Simulation summary

| Compound | Theory | K_0 [GPa] | expt. |
|---|---|---|---|
| altaite (PbTe) | PBE+D3 | 43 | bulk modulus 41.1 GPa (NaCl type, single crystal, 298 K, ultrasonic) |
| tetragonal LuLiF4 | GGA-PBE | 82 | bulk modulus 85 GPa (scheelite, 298 K, Birch-Murnaghan fit, synchrotron powder XRD) |